DFT results

DFT (r2SCAN) gives an O atom (bonded to 2 Ga and 1 Zn; 2.49 Å from the defect) at interstitial H (charge -1; as a hydroxyl; nearest metals Ga at 2.4 Å, Zn at 2.5 Å, Zn at 2.5 Å, Zn at 2.9 Å and Ga at 3.1 Å) in reduced-density amorphous InGaZnO4 (ρ = 5.53 g cm⁻³) (remark: not checked against measurements; a learned potential made the glass; it may ionize in a larger cell; metals trap two of the electrons, and in HSE06 such forms are almost never as stable as charge +1; includes a lasting rearrangement of the glass; without the cell's charged background, about 0.2 eV higher per unit of positive charge; with the core hole its sign may differ) an initial-state O 1s binding-energy shift (relative to its element's mean in the defect-free film) of -0.33 eV and an initial-state O 1s binding-energy shift (relative to the same atom without the defect) of -0.49 eV.